Simulation summary

1. Na3Sm2TmSe6 (C2/m): r²SCAN+rVV10 n-type DOS effective mass 1.3 m₀, CB effective density of states at room temperature 3.7e+19 cm^-3, energy offset of the second conduction band from the first 0.37 eV, effective mass of a hole (m*$_{h}$) 0.85 m₀, valence-band density-of-states effective mass 1.6 m₀, N$_{v}$ at room temperature 4.9e+19 cm^-3
2. W2RhB2 (Immm): DFT (r2SCAN) (remark: metallic, and in good metals electrons carry most of the heat) Pugh's ratio B/G 1.86, P-wave velocity V$_{P}$ 6.29 km s⁻¹, shear wave velocity 3.52 km s⁻¹, Debye-averaged speed of sound 3.92 km s⁻¹, T$_{Debye}$ 523 K, glass limit of κ$_{lat}$ 1.5 W m⁻¹ K⁻¹